niobium oxytrifluoride in Cmcm, orthorhombic, p-type carriers; r2SCAN + spin-orbit coupling; Seebeck coefficient at 600 K (doping 1e+18 per cm³) 732 μV/K; Seebeck coefficient at 600 K (doping 1e+19 per cm³) 533 μV/K; Seebeck coefficient at 600 K (doping 1e+20 per cm³) 336 μV/K; Seebeck coefficient at 600 K (doping 1e+21 per cm³) 146 μV/K
ordered W0.75Mo0.25Te1.5Se0.5 in P3m1, trigonal, electrons in the conduction band; HSE06 + spin-orbit coupling; Seebeck coefficient at 600 K (doping 1e+18 per cm³) -144 μV/K; Seebeck coefficient at 600 K (doping 1e+19 per cm³) -263 μV/K; Seebeck coefficient at 600 K (doping 1e+20 per cm³) -102 μV/K